PW91 gives a (11-20)-oriented trigonal TiW2 surface (space group P-3m1) (film thickness 11.1 Å) (remark: doubtful: it includes the strain energy of another functional's geometry) a surface energy of 2.58 J/m2.